Simulation summary

| crystal | space group | case | theory | remark | substitution energy [eV] |
|---|---|---|---|---|---|
| ordered WSe0.25Te1.75 | P3m1 | point defect Sb_W (site 2 of 4), 1 in every 12 substituted | optB88-vdW | doubtful: it includes the strain energy of another functional's geometry | 2.9 |
| Nb2WVO8 | P2/m | point defect F_O (next to 2 Nb and 1 W), 1 in every 16 substituted | RPBE | doubtful: it includes the strain energy of another functional's geometry | 0.3 |
| ordered Sn1.5Si1.5N4 | P-6 | point defect C_N (next to 3 Si), 1 in every 16 substituted | r²SCAN | - | 3.4 |
| half-Heusler NbCoSb | F-43m | point defect Sn_Sb, 1 in every 8 substituted | PBEsol | - | -0.4 |
| HfSeTe | - | point defect S_Se in a sheet, 1 in every 12 substituted | PBEsol | - | -0.4 |
| TiIrO4 | Cmmm | point defect Rh_Ir, 1 in every 4 substituted | PBEsol | - | -0.2 |
| Hg2Zn4Se3Te3 | P3m1 | point defect Sb_Te (site 2 of 3), 1 in every 9 substituted | PBE | doubtful: it includes the strain energy of another functional's geometry | 1.1 |
| GeBiSbTe4 | - | point defect Si_Sb in a sheet, 1 in every 4 substituted | PBEsol | - | 0.6 |
| Ti3InN4 | Pm-3m | point defect S_N (next to 6 Ti), 1 in every 16 substituted | LDA | doubtful: it includes the strain energy of another functional's geometry | 1.0 |
| Si4GeC3 | P-43m | point defect N_Ge, 1 in every 4 substituted | SevenNet-0 (machine-learned potential) | - | -3.7 |
| TaMoSe4 | P-6m2 | point defect S_Se (next to 3 Mo), 1 in every 16 substituted | PBEsol | doubtful: it includes the strain energy of another functional's geometry | -0.3 |
| ordered MoS0.75Te1.25 | P3m1 | point defect Sb_Te (site 1 of 5), 1 in every 15 substituted | rev-vdW-DF2 | - | 0.7 |